First-principles data

SrMg2 [#227] by r2SCAN -> small-sphere absorption in water over the 400–700 nm range 36 μm²/μm³, small-sphere absorption in water over the 700–1350 nm range 3.0 μm²/μm³